Computed values

formula & space group & case & method & work function [eV] \\
\hline
Zr3Nb2Ge3 & P63/mcm, No. 193 & (10-12) facet & DFT-r2SCAN & 3.96 \\
BaLaO & P4/nmm, No. 129 & (102) facet & r2SCAN+rVV10 & 2.66 \\
YZnSn & P63/mmc, No. 194 & (10-12) facet & r2SCAN+rVV10 & 4.20 \\
Hf3SiC2 & P63/mmc, No. 194 & (10-10) facet & r2SCAN+rVV10 & 3.45 \\
SmAgAs2 & Pnma, No. 62 & (411) facet & DFT-r2SCAN & 4.29 \\
SnGeTe3 & P-31m, No. 162 & (0001) facet & r2SCAN+rVV10 & 4.91 \\
Y3BC3 & P4/mmm, No. 123 & (110) facet & DFT-r2SCAN & 3.11 \\
Sc2SbS & Pnma, No. 62 & (110) facet & r2SCAN+rVV10 & 3.03 \\
Nd3N2 & P-3m1, No. 164 & (10-11) facet & DFT-r2SCAN & 2.74 \\
NbSi & Pnma, No. 62 & (211) facet & DFT-r2SCAN & 4.18 \\
BaCuSn2 & Cmcm, No. 63 & (100) facet & r2SCAN+rVV10 & 3.33 \\
Zr2FeNi6 & C2/m, No. 12 & (021) facet & DFT-r2SCAN & 4.13 \\
Tc2Fe3Al3 & Immm, No. 71 & (010) facet & DFT-r2SCAN & 4.64 \\
Pd3Pb2Sb & P63/mmc, No. 194 & (11-20) facet & r2SCAN+rVV10 & 4.51 \\
La2Pd4Cu3 & Cmce & (041) surface & DFT-r2SCAN & 3.59 \\
Zr3Co2In3 & P-62m, No. 189 & (10-10) facet & DFT-r2SCAN & 4.11 \\
inverse perovskite Nd3InN & - & (110) facet & DFT-r2SCAN & 2.32 \\
NaBa2O & Cmme, No. 67 & (001) facet & r2SCAN+rVV10 & 2.70 \\
Hf4PdAg & P4/mmm, No. 123 & (103) facet & DFT-r2SCAN & 4.03 \\
PtAg3 & Pm-3m, No. 221 & (221) facet & DFT-r2SCAN & 4.56 \\
B19 WIr & Pmma, No. 51 & (011) facet & DFT-r2SCAN & 4.74 \\
Fe2Pt3Al & Cmmm, No. 65 & (021) facet & DFT-r2SCAN & 4.29 \\
LaFeGe3 & I4mm & (100) surface & DFT-r2SCAN & 3.74 \\
ThAl4Si2 & Cmmm, No. 65 & (061) facet & DFT-r2SCAN & 4.06 \\